Task: estimate the r2SCAN+rVV10 result for the reaction O-H* + (O)2Ta(NMe2)3* → (O)3Ta(NMe2)2* + HNMe2 (later ligand exchange; following O-H* + Ta(NMe2)5 → O-Ta(NMe2)4* + HNMe2 and then O-H* + O-Ta(NMe2)4* → (O)2Ta(NMe2)3* + HNMe2; the grafted Ta is bonded to two O of the surface) on OH-functionalized amorphous SiO2 (4.1 groups/nm²) (1.45 nm² cell) (remark: this method missed its lab check on barriers; a higher saddle may lie on the way; one patch of a glass that a learned potential made).
Answer: activation energy 0.55 eV, reverse activation energy relative to the adsorbed products 0.81 eV and maximum rise in energy from any state to a later one on the full reaction and desorption profile 0.83 eV